Computed values

interstitial H atom in the vicinity of the a-HfO₂/a-In₂O₃ interface, 0.5 Å inside a-HfO₂ from interface 2, coordinated by 1 O (q = +1) or 2 In (q = -1) | DFT (r2SCAN) (remark: one site in one model; a metastable level in HSE06; its depth differs with its charge; the same calculation in HSE06 missed its lab check) | thermodynamic charge-state transition energy (0/-1) measured from the valence band top of amorphous In₂O₃: 0.76 eV